Crystal, Symmetry, System, Functional, Electron affinity (EA) [eV], lab value
LaAsO4(112) slab, I41/a, "outermost layer O, subsurface O, O and O, from the bulk band edges", r²SCAN, 2.50, -
monoclinic Ba2MgSi2O7(010) slab, -, "outermost layer 2 Ba, subsurface 2 O, from the bulk band edges", HSE06, -1.34, -
double perovskite Sr2ScSbO6(001) slab, P21/c, "outermost layer 2 O, subsurface ScSb, from the bulk band edges", HSE06, 1.06, -
cubic GeTe(110) slab, -, "outermost layer GeTe, subsurface GeTe, from the bulk band edges", r2SCAN+rVV10, 4.14, "GeTe (R3m): electron affinity 4.2 eV (2e+20 carriers per cm³, from Al-Al2O3-GeTe junction, tunnelling)"
CdBeS2(110) slab, Pmc21, "outermost layer CdBeS, subsurface S, from the bulk band edges", r²SCAN, 3.27, -
CaGa4O7(111) slab, C2/c, "outermost layer O, subsurface Ca, Ga and O, from the bulk band edges", HSE06, 3.11, -
BiGaTeO6(11-20) slab, P312, "outermost layer 2 O, subsurface O, from the bulk band edges", r²SCAN, 4.24, -
TlTaS3(101) slab, Pnma, "outermost layer Tl (out of TlS2), subsurface S, Tl, 2 S (out of TlS2) and Ta, from the bulk band edges", r²SCAN, 3.94, -
GaAlO3, Pna21, "(100) surface, ending in 2 O (out of Ga2Al2O3) over Ga2Al2O (out of Ga2Al2O3) and 6 O, from the bulk band edges", r²SCAN, 3.27, -
Mg2CdZnS4(110) slab, I-42m, "outermost layer CdZnS2, subsurface S, from the bulk band edges", r²SCAN, 3.92, -
SrAlNbO5, C2/c, "(110) surface, ending in Al over O, from the bulk band edges", HSE06, 4.75, -
BiTaO4, P-1, "(01-1) surface, ending in O over O and TaO, from the bulk band edges", r²SCAN, 4.68, -